DFT results

Compound, Symmetry, System, Method, Remark, Result
α-cristobalite SiO2(101) with a single-silanol density of 4.9 nm⁻², -, "band of the O-H stretch of weakly hydrogen-bonded OH bonded to Si (the 3rd highest in wavenumber of 3 such; one mode per cell) at the reacting site after the step Hf-O-H* + HfCl4 → Hf-O-HfCl3* + HCl (earlier: HfCl4 binds at O-H and loses Cl as HCl, then H2O replaces the grafted group's Cl with OH, releasing HCl (three times)), 1.6 nm² cell", rev-vdW-DF2, not checked against measurements; the product may have lower forms, "infrared intensity I_⊥ (per cell, field perpendicular to the surface plane) 170 km/mol"
N on O's site with added H near the interface of amorphous Al2O3 on β-Ga2O3(-201), -, 3.3 Å into the β-Ga2O3 from interface 1, HISS, one site in one model; not checked against measurements, passivation reaction energy (negative if exothermic) exchanging atoms with H2 molecules (Fermi level at mid-gap of β-Ga2O3) -2.27 eV
"Y/H co-doped ZrO2 (antipolar o-phase, Pbca, 3.12% Y on cation sites, 1.56% H on anion sites)", -, "stress-free, one quasi-random Zr31YO63H cell", PBEsol, not checked against measurements, total energy relative to the ferroelectric orthorhombic phase (Pca21) -9.1 meV per formula unit
chlorine in-diffusion at the Mo/Si-terminated tetragonal MoSi2(110) surface, -, "1.9 Cl atoms/nm², from its most stable site on the surface to that 2.15 to 4.3 Å deep", RPBE + harmonic transition-state theory on rescaled rev-vdW-DF2 geometries and vibrations, not checked against measurements; a lower route may have been missed; the saddle leads to a state with a displaced host atom, log₁₀[k(200 °C)/s⁻¹] -92.9; log₁₀[k(300 °C)/s⁻¹] -74.7; log₁₀[k(400 °C)/s⁻¹] -61.9
splitting of Si(OH)3–CH3 (a cluster mimicking low-k organosilica) at the Si–C bond by F⁻ in water, -, "1 further explicit water, etchant at 1 mol/L, associative path", LC-ωPBE-D3(BJ)/SMD//B3LYP-D4, "this method missed its lab check; with so few waters the separated reactants lie too high, so the etchant seems too reactive", "Gibbs energy change ΔG for forming the prereaction complex from the separated reactants at 25 °C -6.6 kJ/mol; Gibbs free energy change at 25 °C from the separated reactants to transition state 1 (Si-F bond-forming step) 23.3 kJ/mol; ΔG(separated reactants → intermediate adduct) at 25 °C 17.7 kJ/mol; G_rel of TS2 (Si–C scission + 2 H transfers, 25 °C, zero at isolated reactants) 143.2 kJ/mol; Gibbs free energy change from the separated reactants to the product complex at 25 °C -84.0 kJ/mol"
InAlP2 (space group P-4m2) with 12.5% of the Al atoms replaced by Be (1.4×10²¹ cm⁻³), -, "ordered alloy, periodic array of neutral dopants, at the undoped r2SCAN lattice, no spin-orbit coupling", TASK on r2SCAN geometries, not checked against measurements, impurity scattering potential for holes (rms matrix element times cell volume) at q = 0.78 Å⁻¹ and 0.21 eV from the valence band edge 36 eV Å³
"initially bare amorphous InGaZnO4, after adsorbing 3.4 HCl per nm²", -, "reaction HCl(g) → HCl(surface, split or whole), 1.16 nm² cell", HSE06//r2SCAN+rVV10, "not checked against measurements; a rebuilt layer, which a real surface needn't reach; one patch of a glass that a learned potential made", "coverage-averaged reaction energy, 0 → this coverage -2.11 eV; mean energy change of the reaction on going from 1.7 nm⁻² to this coverage -2.02 eV"
HCHO adsorbed on N-terminated ε-TaN(10-11), -, -, rev-vdW-DF2, this method missed its lab check on binding energies, "harmonic ΔG_ads at 200 °C, 10 Pa -1.88 eV; harmonic ΔG_ads at 300 °C, 10 Pa -1.61 eV; harmonic ΔG_ads at 400 °C, 10 Pa -1.35 eV"
bare Co(0001), -, "reaction SiCl4 → SiCl3* + Cl* (dissociative adsorption), 0.84 nm² cell", rev-vdW-DF2//r2SCAN+rVV10, r2SCAN+rVV10 missed its lab check on barriers; other bonds change too, reverse barrier 2.06 eV
HCOOH* dissociation to COOH* and H* on the Rh(111) surface at a Cp precoverage of 1.3 nm⁻², -, 1.57 nm² cell, r2SCAN+rVV10//rev-vdW-DF2, the same calculation in rev-vdW-DF2 missed its lab check on clean surfaces' barriers; the slab's lower magnetic state isn't used; the clean surface's cell may differ in width; the clean surface's value is doubtful, "TS energy shift, covered minus clean surface, gas-referenced -0.09 eV"
AlH(CH3)2(ads) → AlH(CH3)(ads) + CH3(ads) on the Al-terminated (110) surface of Al3Ti at a N(CH3)2 precoverage of 3.6 nm⁻², -, 1.4 nm² cell, RPBE//rev-vdW-DF2, "the saddle has no imaginary mode on a rigid slab; the layer rearranges into a higher form than its reference, and a lower one may exist; it binds differently on the clean surface; the clean surface's value is doubtful", "TS energy shift, covered minus clean surface, gas-referenced 0.90 eV"
reaction H2* → 2 H* on Al/Cu-terminated η2-CuAl(001) (axes b < c < a), -, -, harmonic transition-state theory on rev-vdW-DF2, this method missed its lab check on barriers, "log10 of the forward rate constant in s⁻¹ at 200 °C 6.2; log10 of the forward rate constant in s⁻¹ at 300 °C 6.9; log10 of the forward rate constant in s⁻¹ at 400 °C 7.3; log10 of the reverse rate constant in s⁻¹ at 300 °C, per site at unit coverages 6.1; log10 of the reactive sticking coefficient at 300 °C -5.1"
NiSi, #62, "Ge–O complex, with Ge substituting for Si and O sitting off-center in the Ni vacancy,, MnP type structure, 96-site supercell, 2.95 Å apart, on lattice sites 2.26 Å apart, sharing no host neighbours, O beside 3 Si", r2SCAN, -, excess relaxation volume of the pair over the two separated defects combined -0.4 Å³; greatest distance moved by a host atom 0.31 Å; QTAIM atomic charge q(Ge) 0.22 e; minimum Ge-Ni distance 2.40 Å; off-center displacement of Ge 0.17 Å; QTAIM atomic charge q(O) -1.73 e
cubic Y2O3, #206, "O-O pair (O_i–O_i), charge +1, spin 1/2, about C1 symmetry, nucleus: O with 1 O at 1.46 Å and 3 Y at 2.22 to 2.37 Å, part of the defect, 3.72 Å from the atom with the most spin", PBEsol on HSE06 geometries, -, isotropic ¹⁷O hyperfine constant A_iso 0.00 MHz; ¹⁷O anisotropic hfi parameter (A∥ − a)/2 -0.95 MHz; eQV_zz/h at the ¹⁷O nucleus -17.8 MHz; site spin magnetisation (Voronoi-cell integration) 0.005 electrons
amorphous InGaZnO_x (In/Ga/Zn molar ratio 10/1/1), -, "In atom (bonded to 5 O; 3.94 Å from the defect) at an O vacancy holding one H (charge +1; as H on metal; the missing O was bonded to 3 In and 1 Zn; nearest metals In at 2.2 Å, In at 2.3 Å, Zn at 2.7 Å, In at 2.7 Å and Zn at 3.6 Å)", r2SCAN, "such values missed their lab check, which had only other elements; a learned potential made the glass", ¹¹⁵In quadrupolar coupling constant C_Q 180 MHz; quadrupole asymmetry parameter η 0.61
amorphous InGaZnO_x (In/Ga/Zn molar ratio 3/1/1), -, "In atom (bonded to 6 O; 3.78 Å from the defect) at an O vacancy (charge +2; the missing O was bonded to 2 In and 1 Ga; nearest metals Ga at 2.1 Å, In at 2.2 Å, In at 2.3 Å, In at 3.2 Å and Zn at 3.3 Å)", r2SCAN, "such values missed their lab check, which had only other elements; a learned potential made the glass; includes a lasting rearrangement of the glass; the sign means little, as η is near 1", ¹¹⁵In quadrupolar coupling constant C_Q 100 MHz; quadrupole asymmetry parameter η 0.92
AlSb, #216, Sc at the Al position (ScAl), DD-RSH-CAM, -, d_NN(Sc–Sb) at q = 0 2.80 Å; Sc dopant offset from the lattice site at q = 0 0.13 Å
A-type La2O3, -, "Bi at the La position (BiLa), net spin 1 μB at charge -1 and 0 μB at charge -2", r2SCAN, one charge is never the lowest (negative U); the same atoms are lower as another defect; such values missed their lab check, "Franck–Condon shift d_FC in charge state -1, from the geometry of charge state -2 1.07 eV; HR factor, q = -1, starting at the q = -2 geometry 52; effective vibrational quantum ħΩ at charge -1 along the generalized coordinate Q between charge states -1 and -2 16 meV; Franck–Condon shift d_FC in charge state -2, from the geometry of charge state -1 1.13 eV; HR factor, q = -2, starting at the q = -1 geometry 44; effective vibrational quantum ħΩ at charge -2 along the generalized coordinate Q between charge states -1 and -2 21 meV"
reaction ZrCl4(a) + H(a) → ZrCl3(a) + HCl(a) on Al-terminated (110) D0₂₃-ZrAl3, -, -, rev-vdW-DF2, -, "stretched Zr-Cl bond length in the TS geometry (bond breaking) 5.00 Å; d(Cl–H) at the transition state for the incipient bond 1.46 Å; imaginary frequency of the transition state (magnitude, rigid slab) 396 1/cm; Q_ads^TS (Bader, net) -1.26 e; ΔZPE‡ (forward) -0.09 eV"
sapphire (Al2O3), -, "Si-C pair (SiAl–CO), charge +1, spin 1, about C1 symmetry, nucleus: O with 4 Al at 1.86 to 1.99 Å, 2.68 Å from the atom with the most spin", HSE06, -, isotropic ¹⁷O hyperfine constant A_iso -12.2 MHz; ¹⁷O anisotropic hfi parameter (A∥ − a)/2 -3.49 MHz; eQV_zz/h at the ¹⁷O nucleus 2.18 MHz; η 0.51; site spin magnetisation (Voronoi-cell integration) 0.042 electrons; l = 0 projected spin population in the atom's PAW sphere 0.003 electrons
interstitial Be in amorphous Mo2C, -, "relaxed from the largest voids, mean over sites", r2SCAN, a learned potential made the glass, local magnetic moment of Be at the transition state of the lowest-barrier jump 0 μ_B; shortest interatomic distance to Be at the saddle point of the minimum-barrier jump 1.84 Å
wurtzite GaN, P63mc, "Be on Ga's site next to P on N's site, in its lowest form at each charge", r2SCAN, not checked against measurements, "lowest of the three principal elastic dipole components, charge -1, Fermi level pinned to the VBM (positive = lattice dilation) 5.9 eV; intermediate principal double-force moment of the defect (elastic dipole, positive = expansive), charge -1, Fermi level at the top of the valence band 8.3 eV; P_1 in the -1 charge state for E_F = E_v (elastic dipole principal values ordered P_1 ≥ P_2 ≥ P_3, positive for dilatation of the crystal) 11.0 eV"
a bilayer of α-In2Se3-type In2S3 (fourfold side up) on α-In2Se3-type In2S3 (fourfold side down) in AbBcA AcBbA stacking, -, "under a vertical pressure of 2 GPa, sites lettered from the bottom, anions in capitals", r2SCAN+rVV10, "not checked against measurements; a layer's own planes slip at some shifts, so it may keep its form only by symmetry", energy (enthalpy) relative to AbBcA BaCcB stacking 215.71 meV per unit cell; vdW gap d_vdW (atomic plane to atomic plane) 3.445 Å
SiH2Cl2(ads) → SiH2Cl(ads) + Cl(ads) on iPr-amd-precovered (1.3 nm⁻²) Co/Si-terminated CoSi(100), -, "1.56 nm² cell, iPr-amd: N,N'-diisopropylacetamidinate", harmonic transition-state theory on rev-vdW-DF2, "this method missed its lab check on clean surfaces' barriers; the barrier may be too high, as the path starts above the reactants' lowest state", "log10 of the reverse rate constant in s⁻¹ at 300 °C, per site at unit coverages 4.0; log10 of the reactive sticking probability at 300 °C, assuming no blocking by the layer 0.0"